DFT results

Crystal & Symmetry & Method & ε$_1$ at 633 nm & Imaginary part of the dielectric constant at a wavelength of 633 nm \\
\hline
rhombohedral CaLaSeS & R3m & r²SCAN+rVV10 & 2.3 & 2.2 \\